r2SCAN+rVV10 predicts that TbGdRb$_2$Te$_4$ (P$\bar{3}$m1, trigonal) has a volume of 37.1 Å³/atom.

r2SCAN+U gives PuSrRb$_2$Br$_8$ (P$\bar{1}$, triclinic) an E$_{hull}$ of 56 meV atom⁻¹ and a D$_{calc}$ of 4.04 g/cm^3.

HSE06 gives SnMnMgO$_4$ (Imma, orthorhombic) a maximum absolute site-projected moment within Mn spheres of 4.10 Bohr magnetons.

HSE06 predicts that AuNiRb$_2$O$_4$ (Cm, monoclinic) has a calculated minimum direct band gap of 2.70 eV and a calculated band-gap energy (incl. SOC) of 2.65 eV.